Simulation summary

formula  theory  remark  energy at the step's foot relative to the terrace [eV]
isolated Ti adatom on Ni(111) at an A step (square microfacet)  r2SCAN+rVV10  -  -1.019
lone copper adatom at a B step on Cu(111) whose edge has antimony in every second site  RPBE  the adatom is metastable, as it's lower once it enters or rearranges the surface; the added element's arrangement is assumed  -0.328
single Ir adatom at an A-type step on Ir(111) with 50% Ni in the edge row, at every other site  PBEsol  the adatom is metastable, as it's lower once it enters or rearranges the surface; the added element's arrangement is assumed  -1.339
single iridium adatom at the B-type step edge, with its triangular microfacet, on rhodium (111)  r2SCAN+rVV10  the adatom is metastable, as it's lower once it enters or rearranges the surface; the slab's magnetism may be an artefact  -1.181
Mo/Mo(110), single adatom at a close-packed step with alternating Mo and Zn edge atoms  PBEsol  the adatom is metastable, as it's lower once it enters or rearranges the surface; the added element's arrangement is assumed  -0.684
a single Al adatom at an A step (with a square microfacet) of Al(111)  r2SCAN+rVV10  -  -0.827
single Ru adatom at a square-microfacet (A-type) step on Ru(0001) with Ta occupying every third site along its edge  RPBE  the added element's arrangement is assumed  -1.053
a single Ir adatom at a close-packed step of fcc Co(100)  r2SCAN+rVV10  the adatom is metastable, as it's lower once it enters or rearranges the surface  -0.569
single copper adatom at the B-type step edge, with its triangular microfacet, on gold (111)  r2SCAN+rVV10  -  -0.659
single tungsten adatom at the B-type step edge, with its triangular microfacet, on platinum (111)  RPBE  the adatom is metastable, as it's lower once it enters or rearranges the surface  -1.096
Ir/Ta(110), single adatom at a close-packed step  PBEsol  -  -0.707